Simulation summary

- Si(100)-2×1:H, with a single H on every dimer atom, reaction SiH3(NSi2H6) → SiH3* + NSi2H6* (opening one of the surface's Si-Si bonds), 1.18 nm² supercell: HSE06-D3(BJ)//r2SCAN+rVV10 (remark: not checked against measurements) reaction energy with the products still adsorbed, referenced to the separated reactants -0.38 eV
- HfO₂ (polar orthorhombic, Pca2_1) co-doped with Al on 12.5% and Ti on 6.25% of cation sites, with charge-compensating vacancies on 3.12% of the O sublattice, no applied stress, Hf₂₆Al₄Ti₂O₆₂ quasirandom supercell (one configuration), homogeneous reversal via polar-spacer layer interchange: HSE06 on r2SCAN+rVV10 geometries (remark: not checked against measurements; the polar phase is strongly distorted) polarization switching barrier 38.6 meV per formula unit
- gas-phase dissociation GeH3Et → GeH2Et + H: CCSD(T)//ωB97X-D3(BJ) (remark: not checked against measurements) bond cleavage energy at 0 K 3.62 eV
- elementary step MoF₅* → MoF₄* + F* on the Si termination of tetragonal MoSi₂(112) at 7.3 nm⁻² H precoverage, surface cell area 1.24 nm²: harmonic transition-state theory on r2SCAN+rVV10//rev-vdW-DF2 (remark: the same calculation in rev-vdW-DF2 missed its lab check on clean surfaces' barriers; the layer rearranges into a higher form than its reference, and a lower one may exist; no saddle, as the path falls straight to the products; may be too fast, as any rise to the separated fragments isn't counted; further bonds break past the saddle) log10(sr) at 300 °C, with sr the reactive sticking coefficient without blocking by the layer 0.0
- gas-phase dissociation InH2(NMe3) → InH2 + NMe3: PBE0-D3(BJ)//ωB97X-D3(BJ) (remark: not checked against measurements) bond cleavage energy at 0 K 0.75 eV
- a shorted capacitor of polar (Pca21) ZrO2 (001) between N-ended WN(0001) electrodes, 8 cation planes thick, NiAs-type WN strained to fit the film, abrupt single-domain model, polarization counted from cubic fluorite: self-consistent HSE06 on r2SCAN+rVV10 geometries (remark: not checked against measurements; the electrode is strained by up to 6.8%; an electrode reconstructed; a hybrid is unreliable in the metal) E⊥ in the film (normal to the film plane, negative if opposing P) 10.0 MV/cm
- the product complex of the gas-phase ligand exchange Al(CH3)2Cl + Zn(C2H5)2 → Al(C2H5)(CH3)2 + Zn(C2H5)Cl, singlet: r2SCAN-D4//ωB97X-D3(BJ) (remark: not checked against measurements) relative enthalpy at 298 K (vs. separated reactants) -72.4 kJ mol⁻¹
- P-site-doped InP (F-43m) with 6.1×10²⁰ Si atoms per cm³ (3.12% of that sublattice), neutral dopants in a periodic supercell, lattice constants fixed at the undoped r2SCAN+rVV10 values, without SOC: TASK on r2SCAN geometries (remark: not checked against measurements) zone-folding-corrected Fermi velocity ratio vF(doped)/vF(undoped band) 1, Fermi-surface spectral weight of the unfolded band 78 %, proportion of the band's wavefunction weight on Si sites at E = EF 7.6 %, site-projected band weight at the Fermi surface (replaced atom, before doping) 2.3 %
- Ta₂N in P3̄m1, C randomly substituted for N, N-site fraction 18%, overall site fraction 6.1/100, no phonons, direction-averaged: PBEsol + Kubo-Greenwood (remark: not checked against measurements; the extrapolation to zero broadening is over 20% unsure; may be somewhat high, as the method gives the perfect crystal a resistivity too) residual (zero-temperature) resistivity 4.0 μΩ-cm, ρ_res/c (c = defect concentration) 0.66 μΩ cm per % of sites
- amorphous HfO₂ with 6.7 OH/nm², reaction O-H* + HfCpCl3 → O-Hf(C5H5)Cl2* + HCl (HfCpCl3 = trichloro(cyclopentadienyl)hafnium) at a full inhibitor layer of bis(dimethylamino)dimethylsilane (bound by SiMe2(NMe2)2 + H* → SiC4H12N* + C2H7N; 1.7 per nm²), 1.19 nm² supercell: rev-vdW-DF2//r2SCAN+rVV10 (remark: not checked against measurements; from a constrained structure, not a true saddle; one patch of a glass that a learned potential made) ETS − E(separated reactants) -0.08 eV, activation barrier relative to the adsorbed state 0.41 eV, transition-state energy difference between the inhibited and uninhibited surfaces (inhibited − uninhibited, each at its best site) 0.87 eV
- adlayer of acac on the Al/Ni-terminated NiAl(110) surface, 0.94 nm² cell, acac: acetylacetonate: rev-vdW-DF2 (remark: not checked against measurements) average formation energy per adsorbate at a coverage of 1.1 nm⁻², relative to gas-phase CH₄, H₂O and H₂ 4.01 eV, average formation energy per adsorbate at a coverage of 2.1 nm⁻², relative to gas-phase CH₄, H₂O and H₂ 3.96 eV, average formation energy per adsorbate at a coverage of 3.2 nm⁻², relative to gas-phase CH₄, H₂O and H₂ 4.15 eV, average formation energy per adsorbate at a coverage of 4.3 nm⁻², relative to gas-phase CH₄, H₂O and H₂ 4.53 eV
- polar orthorhombic (Pca21) Hf0.5Zr0.5O2 with Ti on 6.25% of the cation sites, (111) film at -2% biaxial strain, one quasi-random Hf15Zr15Ti2O64 cell, uniform polarization reversal with the polar and spacer layers swapping roles: HSE06 on r2SCAN+rVV10 geometries (remark: not checked against measurements) polarization switching barrier 36.1 meV per formula unit